Computed values

Compound	System	Functional	Remark	H–S separation at the saddle point for the bond that forms [Å]	dTS(O–H) of the bond cleaved in the reaction [Å]	dTS(S–Hf) of the bond cleaved in the reaction [Å]	Lower bound on ν_imag of the transition state [1/cm]	Zero-point energy (ZPE) correction to the activation barrier [eV]
amorphous HfO2 surface with an OH density of 6.7 nm⁻²	reaction C6H5S* + H* → PhSH at a full inhibitor layer of benzenethiol (bound by PhSH + OH* → C6H5S* + H2O; 4.2 per nm²), lateral cell area: 1.19 nm²	r2SCAN+rVV10	one patch of a glass that a learned potential made	1.55	1.36	2.72	835	-0.15